Simulation summary

ordered In₀.₁₂₅Ga₀.₇₅Al₀.₁₂₅N (P3m1, no. 156), neutral N monovacancy (site 3 of 8), supercell of 48 atoms
functional: r2SCAN+D3(BJ)-ATM
remark: doubtful
total spin magnetic moment of the cell: 0.442 Bohr magnetons
highest spin moment of any atom: 0.022 Bohr magnetons

BiMnMg₁₄ (P6̄m2, no. 187), neutral Mn on the Mg site (next to 10 Mg and 2 Mn), supercell of 32 atoms
functional: HSE06
remark: doubtful
total spin magnetic moment of the cell: 12.29 Bohr magnetons

Ga₂HgS₂Se₂ (C2, no. 5), neutral Ga monovacancy (site 2 of 2), supercell of 35 atoms
functional: r2SCAN
total spin magnetic moment of the cell: 1 Bohr magnetons
highest spin moment of any atom: 0.325 Bohr magnetons

InPt₂Ti₂Sb (I4̄2d, no. 122), neutral Ti on the Pt site, supercell of 24 atoms
functional: PBEsol
total spin magnetic moment of the cell: 3.99 Bohr magnetons
highest spin moment of any atom: 1.163 Bohr magnetons

Ga₄FeSr (Pmma, no. 51), substitutional Si impurity at the Ga site (4-fold site), 1 of 16 replaced
functional: HSE06
remark: doubtful: a label or description may not fit the structure that was computed
total spin magnetic moment of the cell: 7.51 Bohr magnetons

CdNa₂GeSe₄ (I4̄, no. 82), neutral Na on the Cd site, supercell of 32 atoms
functional: WC
total spin magnetic moment of the cell: 0.944 Bohr magnetons
highest spin moment of any atom: 0.047 Bohr magnetons

PbPdTi (F4̄3m, no. 216), neutral Ti on the Pd site, supercell of 24 atoms
functional: r2SCAN
remark: doubtful: the moment doesn't fit the electron count, so bands are partly filled on this k-mesh
total spin magnetic moment of the cell: 4.222 Bohr magnetons
highest spin moment of any atom: 1.310 Bohr magnetons

Cu2CdGeTe4 (I-42m), Mn substituting for Cd, 1 in 5
functional: r2SCAN
total spin magnetic moment of the cell: 5 Bohr magnetons
highest spin moment of any atom: 4.478 Bohr magnetons

enargite-type Cu₃PSe₄, substitutional Mo impurity at the P site, 1 of 4 replaced
functional: vdW-DF2
total spin magnetic moment of the cell: 0.944 Bohr magnetons
highest spin moment of any atom: 0.777 Bohr magnetons

MgO, substitutional Pt impurity at the Mg site, 1 of 27 replaced
functional: optB88-vdW
total spin magnetic moment of the cell: 1.999 Bohr magnetons
highest spin moment of any atom: 1.262 Bohr magnetons

CrSrLiF₆ (P312, no. 149), neutral F interstitial, supercell of 27 atoms
functional: r2SCAN
total spin magnetic moment of the cell: 8.001 Bohr magnetons
highest spin moment of any atom: 2.846 Bohr magnetons

AgGaS2 (Pna21), Cl substituting for S (site 2 of 2), 1 in 16
functional: PBEsol
total spin magnetic moment of the cell: 0.926 Bohr magnetons
highest spin moment of any atom: 0.204 Bohr magnetons

cation-ordered rock-salt NbLi₃O₄, substitutional Hf impurity at the Nb site, 1 of 4 replaced
functional: LDA
total spin magnetic moment of the cell: 0.998 Bohr magnetons
highest spin moment of any atom: 0.147 Bohr magnetons

Ag₂MgSiSSe₃ (Cm, no. 8), substitutional Br impurity at the Se site (site 1 of 2), 1 of 12 replaced
functional: r2SCAN
total spin magnetic moment of the cell: 1 Bohr magnetons
highest spin moment of any atom: 0.260 Bohr magnetons

Cd₂RaAs₂ (P3̄m1, no. 164), substitutional Si impurity at the As site, Si doping level: 16.7%
functional: TASK
remark: doubtful
total spin magnetic moment of the cell: 0.336 Bohr magnetons
highest spin moment of any atom: 0.053 Bohr magnetons

TiS₂I₂, substitutional Sb impurity at the S site (site 1 of 2) in a sheet, 1 of 12 replaced
functional: r2SCAN+D3(BJ)
total spin magnetic moment of the cell: 1 Bohr magnetons
highest spin moment of any atom: 0.236 Bohr magnetons

NbCrBa₂O₆ (Fm3̄m, no. 225), substitutional Sc impurity at the Cr site, 1 of 4 replaced
functional: PBEsol
remark: not the ground state
total spin magnetic moment of the cell: 9 Bohr magnetons
highest spin moment of any atom: 2.399 Bohr magnetons

ZnTeMoO6 (P21212), Ta substituting for Mo, 1 in 4
functional: r2SCAN+D3(BJ)
total spin magnetic moment of the cell: 1 Bohr magnetons
highest spin moment of any atom: 0.198 Bohr magnetons

TeO₃ (R3̄c, no. 167), substitutional Li impurity at the Te site, 1 of 8 replaced
functional: PBEsol
total spin magnetic moment of the cell: 5 Bohr magnetons
highest spin moment of any atom: 0.580 Bohr magnetons

Pu₂O₃ (P3̄m1, no. 164), neutral H in an interstitial position, supercell of 30 atoms
functional: r2SCAN
total spin magnetic moment of the cell: 59 Bohr magnetons
highest spin moment of any atom: 4.924 Bohr magnetons

ZnCdGeO₄ (Cm, no. 8), neutral F in an interstitial position, supercell of 28 atoms
functional: r2SCAN
total spin magnetic moment of the cell: 1 Bohr magnetons
highest spin moment of any atom: 0.139 Bohr magnetons

alpha-V₂Cu₃O₈, substitutional Sb impurity at the vanadium site, 1 of 4 replaced
functional: LDA+U
total spin magnetic moment of the cell: 6 Bohr magnetons
highest spin moment of any atom: 0.694 Bohr magnetons

Ta₂NiO₆ (P4₂/mnm, no. 136), substitutional Ag impurity at the Ta site, Ag doping level: 12.5%
functional: PBEsol
remark: doubtful: the moment doesn't fit the electron count, so bands are partly filled on this k-mesh
total spin magnetic moment of the cell: 5.708 Bohr magnetons
highest spin moment of any atom: 1.520 Bohr magnetons

ordered BeS₀.₅Te₀.₅ (I4̄2d, no. 122), substitutional As impurity at the S site, 1 of 8 replaced
functional: LDA
remark: doubtful
total spin magnetic moment of the cell: 0.000 Bohr magnetons
highest spin moment of any atom: 0.000 Bohr magnetons